Simulation summary

amorphous Ga2O3 (a-Ga2O3), Ga atom (neighbours O at 1.84, 1.85, 1.87 and 1.91 Å; nearest metal Ga at 3.20 Å; 4.09 Å from the defect) at an O vacancy (charge +1; the missing O was bonded to 4 Ga; nearest metals Ga at 1.7 Å, Ga at 2.1 Å, Ga at 2.2 Å, Ga at 2.3 Å and Ga at 3.3 Å) / LAK on r2SCAN geometries (remark: not checked against measurements; a learned potential made the glass; the isotropic part lacks core polarization; this form is never the stable one in HSE06) / ⁶⁹Ga isotropic hyperfine coupling constant 126 MHz / gallium-69 principal hyperfine value of least magnitude 122 MHz / principal ⁶⁹Ga hyperfine coupling constant of intermediate magnitude 122 MHz / principal value of A(⁶⁹Ga) with the largest magnitude 135 MHz
amorphous InGaZnO4 of low density (5.53 g/cm³), Ga atom (neighbours O at 1.78, 1.86 and 1.89 Å; nearest metal In at 2.89 Å; 1.71 Å from the defect) with the most spin in its sphere at an O vacancy (charge +1; the missing O was bonded to 1 In and 2 Ga; nearest metals Ga at 1.7 Å, In at 1.8 Å, Ga at 2.5 Å, Zn at 3.4 Å and In at 3.4 Å) / r²SCAN (remark: not checked against measurements; a learned potential made the glass; this method's Ga and In couplings were 30 to 70% too small in two measured radicals; the isotropic part lacks core polarization; this form is never the stable one in HSE06) / ⁶⁹Ga isotropic hyperfine coupling constant 1159 MHz / gallium-69 principal hyperfine value of least magnitude 1099 MHz / principal ⁶⁹Ga hyperfine coupling constant of intermediate magnitude 1102 MHz / principal value of A(⁶⁹Ga) with the largest magnitude 1277 MHz
amorphous oxide of Ga and Zn in the atomic ratio 2:1, Ga atom (neighbours O at 1.82, 1.84, 1.84 and 1.86 Å; nearest metal Zn at 3.19 Å; 4.67 Å from the defect) at an O vacancy (charge +1; the missing O was bonded to 2 Ga and 1 Zn; nearest metals Ga at 1.9 Å, Zn at 2.0 Å, Ga at 2.2 Å, Ga at 3.2 Å and Ga at 3.5 Å) / LAK on r2SCAN geometries (remark: not checked against measurements; a learned potential made the glass; the isotropic part lacks core polarization; this form is never the stable one in HSE06) / ⁶⁹Ga isotropic hyperfine coupling constant 34.3 MHz / gallium-69 principal hyperfine value of least magnitude 31.9 MHz / principal ⁶⁹Ga hyperfine coupling constant of intermediate magnitude 32.5 MHz / principal value of A(⁶⁹Ga) with the largest magnitude 38.5 MHz
amorphous oxide of Ga and Zn in the atomic ratio 1:1, Ga atom (neighbours O at 1.84, 1.85, 1.86 and 1.89 Å; nearest metal Zn at 3.18 Å; 4.83 Å from the defect) at an O vacancy (charge +1; the missing O was bonded to 1 Ga and 3 Zn; nearest metals Ga at 1.8 Å, Zn at 2.1 Å, Zn at 2.7 Å, Ga at 2.8 Å and Zn at 3.1 Å) / LAK on r2SCAN geometries (remark: not checked against measurements; a learned potential made the glass; the isotropic part lacks core polarization; this form is never the stable one in HSE06) / ⁶⁹Ga isotropic hyperfine coupling constant 80.7 MHz / gallium-69 principal hyperfine value of least magnitude 76.6 MHz / principal ⁶⁹Ga hyperfine coupling constant of intermediate magnitude 77.1 MHz / principal value of A(⁶⁹Ga) with the largest magnitude 88.4 MHz
amorphous Ga-Zn oxide (Ga:Zn = 5:1), Ga atom (neighbours O at 1.79, 1.82, 1.89 and 1.90 Å; nearest metal Ga at 2.89 Å; 4.61 Å from the defect) at an O vacancy holding two H (charge +1; as H2; the missing O was bonded to 3 Ga; nearest metals Ga at 1.7 Å, Ga at 2.6 Å, Ga at 2.8 Å, Ga at 2.9 Å and Ga at 3.4 Å) / r²SCAN (remark: not checked against measurements; a learned potential made the glass; this method's Ga and In couplings were 30 to 70% too small in two measured radicals; the isotropic part lacks core polarization; this form is never the stable one in HSE06) / ⁶⁹Ga isotropic hyperfine coupling constant 23.2 MHz / gallium-69 principal hyperfine value of least magnitude 22.4 MHz / principal ⁶⁹Ga hyperfine coupling constant of intermediate magnitude 22.7 MHz / principal value of A(⁶⁹Ga) with the largest magnitude 24.5 MHz